First-principles data

a-Si:H with 10 at.% H (H$_{12}$Si$_{108}$ model), reaction Si-Si + CH3OH → Si-OCH3 + H-Si of one molecule with one Si-Si bond, mean over 3 typical bonds
functional: rev-vdW-DF2 on r²SCAN+rVV10 geometries
remark: barely checked against measurements; a learned potential made the glass; some cells of the glass have a lower form; probably about 0.2 eV too low, to judge by coupled cluster on molecules; many such bonds gave no path; at some sites the attacked bond doesn't fully break; at some sites a higher saddle may lie on the way
ΔE‡ (relative to the separated gas molecule and glass): 2.63 eV

non-crystalline GeSe, reaction Ge-Ge + NH3 → Ge-NH2 + H-Ge of one molecule with one Ge-Ge bond, at one 2.5 Å bond picked for a low transition state and for a low product, with the attacked Ge bonded to 3 Se and 1 Ge, and the leaving Ge to 4 Ge at angles of 82°, 107° and 112° to the bond
functional: rev-vdW-DF2 on r²SCAN+rVV10 geometries
remark: barely checked against measurements; a learned potential made the glass; probably about 0.2 eV too low, to judge by coupled cluster on molecules
ΔE‡ (relative to the separated gas molecule and glass): 1.17 eV
activation barrier ΔE‡ referenced to the molecule's most stable precursor state at the bond: 1.11 eV

non-crystalline LaAlO$_3$, reaction Al-O + NH3 → Al-NH2 + H-O of one molecule with one Al-O bond, lowest found in a search over such bonds
functional: r²SCAN+rVV10
remark: barely checked against measurements; a learned potential made the glass; probably about 0.2 eV too low, to judge by coupled cluster on molecules; the search is unsure in glasses with a metal
ΔE‡ (relative to the separated gas molecule and glass): -0.03 eV

low-density SiO$_2$ glass, reaction Si-O + H2 → Si-H + H-O of one molecule with one Si-O bond, lowest found in a search over such bonds
functional: r²SCAN+rVV10
remark: barely checked against measurements; the glass is a bond-switching model; probably about 0.2 eV too low, to judge by coupled cluster on molecules
ΔE‡ (relative to the separated gas molecule and glass): 1.99 eV